We ran B3LYP-D4/C-PCM with no outer waters on Ru(C2H8N2)(H2O)4²⁺ (aq) (octahedral, singlet, ligand bound by 2 amine N; ligand, in any protonation state: ethylenediamine) and found that its maximum harmonic vibrational wavenumber is 3816 cm⁻¹.
When the [VO2(O2)(OH)]²⁻ dianion in the aqueous phase (roughly trigonal bipyramidal, singlet, ligand bound by 2 O; ligand, in any protonation state: peroxide) is calculated with B3LYP-D4/C-PCM with no outer waters, the maximum harmonic vibrational wavenumber is 3812 cm⁻¹.
We ran B3LYP-D4/C-PCM with no outer waters on a molecule of C2H5NO2 in an aqueous environment (singlet, protonated at O on N and amide N; ligand, in any protonation state: acetohydroxamate) and found that its maximum harmonic vibrational wavenumber is 3619 cm⁻¹.
We ran B3LYP-D4/C-PCM with no outer waters on [TaO(C2H4NO2)(OH)2(H2O)] (solvent: water) (distorted octahedral, singlet, ligand bound by 1 amine N and 1 carboxyl O; ligand, in any protonation state: glycinate) and found that its maximum harmonic vibrational wavenumber is 3826 cm⁻¹.
We ran B3LYP-D4/C-PCM with no outer waters on [Zn(C2O4)(OH)(H2O)2]⁻ in aqueous solution (distorted trigonal bipyramidal, singlet, ligand bound by 2 carboxyl O; ligand, in any protonation state: oxalate) and found that its maximum harmonic vibrational wavenumber is 3832 cm⁻¹.
When WO(OH)(H2O)4²⁺ (aq) (distorted octahedral geometry, doublet spin state) is calculated with B3LYP-D4/C-PCM with no outer waters, the maximum harmonic vibrational wavenumber is 3797 cm⁻¹.
When [AuI2]⁻ in aqueous solution (geometry: linear, multiplicity: 1) is calculated with B3LYP-D4/C-PCM with no outer waters, the maximum harmonic vibrational wavenumber is 191 cm⁻¹.
We ran B3LYP-D4/C-PCM with no outer waters on the [Co(C6H5O7)(OH)(H2O)2]²⁻ dianion in the aqueous phase (distorted octahedral, quartet, ligand bound by 1 alcohol OH and 2 carboxyl O, protonated at coordinated alcohol O; ligand, in any protonation state: citrate) and found that its maximum harmonic vibrational wavenumber is 3831 cm⁻¹.
We ran B3LYP-D4/C-PCM with no outer waters on [Mn(NH3)3(OH)(H2O)]+ in aqueous media (trigonal bipyramidal, sextet) and found that its maximum harmonic vibrational wavenumber is 3839 cm⁻¹.
When aqueous [SbF(OH)3]⁻ (seesaw, singlet) is calculated with B3LYP-D4/C-PCM with no outer waters, the maximum harmonic vibrational wavenumber is 3770 cm⁻¹.
We ran B3LYP-D4/C-PCM with no outer waters on the [VF5(H2O)]²⁻ dianion in the aqueous phase (octahedral coordination, spin triplet) and found that its maximum harmonic vibrational wavenumber is 3825 cm⁻¹.
We ran B3LYP-D4/C-PCM with no outer waters on [Cu(C6H6O7)(H2O)3] (solvent: water) (octahedral, doublet, ligand bound by 1 alcohol OH and 2 carboxyl O, protonated at carboxyl O and coordinated alcohol O; ligand, in any protonation state: citrate) and found that its maximum harmonic vibrational wavenumber is 3842 cm⁻¹.